According to r2SCAN, an O atom (bonded to 3 Ga; 3.09 Å from the defect) at an O vacancy with one H 2.1 Å away (charge -1; as H on metal; the missing O was bonded to 1 In and 2 Ga; the metals nearest to the vacant site are Ga at 1.6 Å, Ga at 1.6 Å, In at 2.3 Å, Ga at 3.5 Å and Ga at 3.8 Å) in In-Ga-Zn oxide (amorphous, 2:3:1 metal atomic ratio) (remark: not checked against measurements; a learned potential made the glass; metals trap two of the electrons, and in HSE06 such forms are almost never as stable as charge +1; without the cell's charged background, about 0.2 eV higher per unit of positive charge; with the core hole its sign may differ) has an initial-state O 1s binding-energy shift (relative to its element's mean in the defect-free film) of -0.16 eV and an initial-state O 1s binding-energy shift (relative to the same atom without the defect) of -0.15 eV.